First-principles data

## Mg2Cd2STe3 [Cm, monoclinic], (010) face, 4.4 Å thick film
HSE06 results
electron affinity: 3.05 eV